Simulation summary

Calculations on HfTi2N3Cl3 (space group #41) (no spin) with r²SCAN+rVV10 yield a crystallographic density Dx of 4.19 g/cm^3 and a cohesion energy of 5.83 eV per atom.
Calculations on (H3O)Cl·H2O (space group P21) with r²SCAN+rVV10 yield a magnetic moment of 0.0 Bohr magnetons per atom.